Simulation summary

Ni₃P(110)/LiF(100) Schottky contact by r²SCAN+rVV10 with HSE06 band edges (remark: this method failed a lab check: a barrier's change between two metals on one substrate) -> electron barrier 6.55 eV, hole barrier 5.30 eV
Fm-3m Au(111) on P42/mnm ZnF2(100), fit 2 by r²SCAN+rVV10 with HSE06 band edges (remark: this method failed a lab check: a barrier's change between two metals on one substrate) -> electron barrier 1.22 eV, hole barrier 4.93 eV
TaC(100)/rhombohedral Al₂O₃(011̄2) Schottky contact by r²SCAN+rVV10 with HSE06 band edges (remark: this method failed a lab check: a barrier's change between two metals on one substrate) -> electron barrier 3.52 eV, hole barrier 4.68 eV
LaGa₂(0001)/BeO(101̄0) Schottky contact by r²SCAN+rVV10 with HSE06 band edges (remark: this method failed a lab check: a barrier's change between two metals on one substrate) -> electron barrier 3.86 eV, hole barrier 5.74 eV